Calculated properties

We ran r²SCAN on TiNb₃Co₈ (No. 115) (remark: doubtful: it includes the strain energy of another functional's geometry) and found that its energy of formation is -0.04 eV per atom.
When Ta₃Hf₂C₅ (No. 12) is calculated with GGA-PBEsol (remark: doubtful: it includes the strain energy of another functional's geometry), the energy of formation is -0.82 eV per atom.
When TaIrSi₂ (No. 31) is calculated with PET-MAD-S 1.6 (machine-learned potential), the energy of formation is -0.41 eV per atom.
We ran PBE+D3(BJ) on CsRbBr₂ (No. 123) and found that its energy of formation is -1.97 eV per atom.
We ran LAK on CoNi3Si8 (Pm-3m) (remark: doubtful: it includes the strain energy of another functional's geometry) and found that its energy of formation is -0.22 eV per atom.
We ran PET-OMAD-S (machine-learned potential) on orthorhombic cesium calcium iodide and found that its energy of formation is -1.76 eV per atom.
When Sr₂HfZrO₆ (No. 87) is calculated with r²SCAN (remark: doubtful: it includes the strain energy of another functional's geometry), the energy of formation is -3.69 eV per atom.
We ran PBE+D3(BJ) on TiSSe (No. 187) and found that its energy of formation is -1.13 eV per atom.
We ran PET-OMat-S (machine-learned potential) on cubic Rb3Bi (Fm-3m) and found that its energy of formation is -0.29 eV per atom.
We ran PBE+U on Sr₅Cr₃O₁₀ (No. 139) and found that its energy of formation is -2.65 eV per atom.
When ZnTiPt₂ (No. 225) is calculated with r²SCAN, the energy of formation is -0.82 eV per atom.
We ran GGA-PBE on MgVO₂S (No. 123) and found that its energy of formation is -1.72 eV per atom.
We ran LDA on RhCo6Ni5 (P3m1) (remark: doubtful: it includes the strain energy of another functional's geometry) and found that its energy of formation is 0.10 eV per atom.
We ran LDA on Ti₃Zr₂N₅ (No. 166) and found that its energy of formation is -2.14 eV per atom.
We ran GGA-PBE on Sn₂GeSi (No. 160) (remark: doubtful: it includes the strain energy of another functional's geometry) and found that its energy of formation is 0.19 eV per atom.
We ran PBE+U on BaFeC2O6 (R-3c) and found that its energy of formation is -2.24 eV per atom.